r2SCAN meta-GGA predicts that ordered Na2Si0.5Ge0.5O3 [Cm, No. 8] (remark: doubtful: it includes the strain energy of another functional's geometry) has a mixing energy relative to Na2SiO3 and Na2GeO3 in the Cmc21 structure of 3 meV atom⁻¹.